Computed values

Crystal & Space group & System & Method & Remark & Conduction band minimum below the vacuum level [eV] \\
\hline
columbite-type MgV2O6 & Pbcn & (110) surface, ending in O over O and V, from the bulk band edges & HSE06 & - & 5.81 \\
EuBi2O4I & P4/mmm & (001) surface, ending in half a plane of I over Bi, from the bulk band edges & HSE06 & - & 5.05 \\
barium monoferrite (BaFe2S4) & I4/m & (100) surface, ending in S over S and BaFe2, from the bulk band edges & HSE06 & - & 4.23 \\
Bi(TeO₃)I(210) slab & No. 14 & TeO (out of BiTeO₂) termination above a half layer of O, Te, a half layer of I, O, a half layer of O, a half layer of I, a half layer of O, BiO (out of BiTeO₂) and Bi, from the bulk band edges & r2SCAN+rVV10 & - & 3.35 \\
RhSbS(110) slab & No. 198 & S termination above Rh, from the bulk band edges & HSE06 & - & 3.88 \\
MgAl₂SiN₄(102) slab & No. 121 & 2 N termination above MgAl₂Si, from the bulk band edges & HSE06 & - & 2.15 \\
SmEr₃S₆(100) slab & No. 11 & S termination above Er, from the bulk band edges & r²SCAN & 4f levels left out & 3.97 \\
calcium-ferrite-type CaGa₂O₄(001) slab & - & O termination above O and 2 Ga, from the bulk band edges & HSE06 & - & 1.20 \\
ordered Bi₂Se₀.₅S₂.₅(201) slab & No. 12 & a half layer of Se termination above S, from the bulk band edges & r2SCAN+rVV10 & - & 5.03 \\
Mg2GeO4 & Fd-3m & (110) surface, ending in half a plane of MgO2 over MgGeO2, from the bulk band edges & r²SCAN & - & 3.78 \\
TlNdTe2 & R-3m & (10-110) surface, ending in Te over TlNd, from the bulk band edges & HSE06 & 4f levels left out & 3.38 \\
HfTi₂Pt₄Sb₄(110) slab & No. 121 & Pt termination above Ti₂Sb₂, from the bulk band edges & r²SCAN & - & 3.75 \\
MgGa₂GeN₄(001) slab & No. 121 & a half layer of Ga termination above 2 N, from the bulk band edges & r²SCAN & - & 2.47 \\
Ca2Nb2O7 & Cmc21 & (110) surface, ending in O over Nb and O, from the bulk band edges & HSE06 & - & 2.88 \\
Pb₉O₄Br₁₀(001) slab & No. 85 & Br (out of 5 Br) termination above a half layer of Br, 4 Br (out of 5 Br) and 4 Pb, from the bulk band edges & r2SCAN+rVV10 & - & 3.83 \\
CaZn₂Sb₂(101̄2) slab & No. 164 & Sb termination above Zn, from the bulk band edges & r2SCAN+rVV10 & - & 4.14 \\
Cu₄NiSi₂S₇(1̄11) slab & No. 1 & S termination above Cu and S, from the bulk band edges & r²SCAN & - & 5.55 \\
Pd(AsF₆)₂(012̄) slab & No. 2 & a half layer of F termination above a half layer of F, a half layer of PdAs₂, a half layer of F, a half layer of F and 2 F, from the bulk band edges & r2SCAN+rVV10 & - & 7.38 \\
Bi₂InS₄Cl(203̄) slab & No. 12 & S termination above a half layer of Cl, S and Bi, from the bulk band edges & r2SCAN+rVV10 & - & 5.08 \\
MgGa₂S₄(010) slab & No. 15 & MgS₂ termination above Ga₂S₂, from the bulk band edges & r²SCAN & - & 3.51 \\
LuRu₃O₉(100) slab & No. 11 & 2 O (out of 3 O) termination above 2 Ru, O, O (out of 3 O) and 2 O, from the bulk band edges & r²SCAN & - & 5.43 \\
Nb₂Se₉(011̄) slab & No. 2 & 3 Se termination above 2 Se, from the bulk band edges & r2SCAN+rVV10 & - & 4.11 \\
SrAg₂V₄O₁₂(110) slab & No. 125 & a half layer of SrAg termination above 2 O, from the bulk band edges & HSE06 & - & 2.68 \\
Rb₂CuBr₂Cl₂(110) slab & No. 64 & a half layer of Cl termination above a half layer of Br, a half layer of Rb, a half layer of Cu, a half layer of Rb, a half layer of Br, a half layer of Cl and Cl, from the bulk band edges & HSE06 & - & 4.77 \\